r2SCAN run on Sc3S2 (R-3c) finished: shear modulus G = 29.3 GPa, Young's modulus (Y) = 79.5 GPa, Poisson's ratio = 0.36, calculated density = 3.32 g/cm3, bulk modulus (K) = 91.6 GPa, universal anisotropy index A^U = 2.2
r2SCAN run on ordered TiPtIn0.5Al0.5 (P-6m2) finished: shear modulus G = 51.4 GPa, Young's modulus (Y) = 139 GPa, Poisson's ratio = 0.35, calculated density = 10.6 g/cm3, bulk modulus (K) = 154 GPa, universal anisotropy index A^U = 0.72
r2SCAN run on GdV6Sn6 (P6/mmm) finished: shear modulus G = 77.3 GPa, Young's modulus (Y) = 180 GPa, Poisson's ratio = 0.16, calculated density = 7.83 g/cm3, bulk modulus (K) = 88.1 GPa, universal anisotropy index A^U = 0.08
r²SCAN+U run on TiCr2CoO6 (R3) finished: shear modulus G = 98.9 GPa, Young's modulus (Y) = 257 GPa, Poisson's ratio = 0.30, calculated density = 5.09 g/cm3, bulk modulus (K) = 215 GPa, universal anisotropy index A^U = 0.02
r2SCAN run on Ga3La2Si (Pmm2) finished: shear modulus G = 62.3 GPa, Young's modulus (Y) = 148 GPa, Poisson's ratio = 0.19, calculated density = 6.16 g/cm3, bulk modulus (K) = 77.8 GPa, universal anisotropy index A^U = 0.17
r2SCAN run on PdMgSr6 (Amm2) finished: shear modulus G = 6.3 GPa, Young's modulus (Y) = 16.3 GPa, Poisson's ratio = 0.31, calculated density = 3.01 g/cm3, bulk modulus (K) = 13.9 GPa, universal anisotropy index A^U = 3.0
r2SCAN run on PdNi6Fe (P4/mmm) finished: shear modulus G = 94.8 GPa, Young's modulus (Y) = 247 GPa, Poisson's ratio = 0.30, calculated density = 9.47 g/cm3, bulk modulus (K) = 209 GPa, universal anisotropy index A^U = 0.83
r²SCAN+rVV10 run on Sn2GeTe3 (P-3m1) finished: shear modulus G = 36.5 GPa, Young's modulus (Y) = 88.0 GPa, Poisson's ratio = 0.21, calculated density = 6.46 g/cm3, bulk modulus (K) = 49.7 GPa, universal anisotropy index A^U = 2.0
r2SCAN run on AlCr3 (Pm-3n) finished: shear modulus G = 69.9 GPa, Young's modulus (Y) = 166 GPa, Poisson's ratio = 0.19, calculated density = 5.23 g/cm3, bulk modulus (K) = 88.4 GPa, universal anisotropy index A^U = 0.00
r2SCAN run on ZnCa3O4 (Cmmm) finished: shear modulus G = 58.5 GPa, Young's modulus (Y) = 152 GPa, Poisson's ratio = 0.30, calculated density = 4.08 g/cm3, bulk modulus (K) = 126 GPa, universal anisotropy index A^U = 0.85
r²SCAN+rVV10 run on W2ZrO8 (C2/m) finished: shear modulus G = 31.5 GPa, Young's modulus (Y) = 71.9 GPa, Poisson's ratio = 0.14, calculated density = 6.20 g/cm3, bulk modulus (K) = 21.7 GPa, universal anisotropy index A^U = 5.1; vs experiment: W2ZrO8 (cubic, P213): bulk modulus 72.5 GPa; W2ZrO8 (cubic, ordered, P213): density 5.0345 g/cm³ (0.3 K)
r2SCAN run on Ni3Ti2Zr3 (P63/mcm) finished: shear modulus G = 44.0 GPa, Young's modulus (Y) = 119 GPa, Poisson's ratio = 0.35, calculated density = 6.84 g/cm3, bulk modulus (K) = 135 GPa, universal anisotropy index A^U = 0.39